Computed values

Ca<sub>2</sub>Cu<sub>2</sub>PAs [P-6m2, no. 187] by PBEsol => D(E) averaged from about 0.4 eV below to about 0.4 eV above E<sub>F</sub> 0.233 states/eV per atom
Ag2ZnSnS4 [I-42m] by MACE-MPA-0 (machine-learned potential) => C<sub>44</sub> 24.53 GPa, ν (Hill average) 0.355, polycrystalline P-wave velocity 4.004 km/s, polycrystalline shear wave velocity 1.899 km/s, Debye temperature Θ<sub>D</sub> from the average sound velocity 221.7 K
Ba<sub>2</sub>Ag [P31m, no. 157], Ag-site Pd (Pd<sub>Ag</sub>) (site 1 of 2), 1 out of 9 by r2SCAN+SOC => D(E) averaged from about 0.4 eV below to about 0.4 eV above E<sub>F</sub> 1.071 states/eV per atom
BeTe [F-43m], Cl substituting for Te, 1 in 27 by LDA => calculated largest eigenvalue gap in the neighborhood of the Fermi level 1.713 eV, calculated energy of the lowest unoccupied state relative to the highest occupied state 0.000 eV [measured: undoped BeTe (F-43m): band gap = 2.8 eV]